First-principles data

| Crystal | Symmetry | System | Functional | Surface energy [J/m²] |
|---|---|---|---|---|
| barium lanthanum oxide BaLaO | P4/nmm, no. 129 | (103) slab | r2SCAN meta-GGA | 0.5 |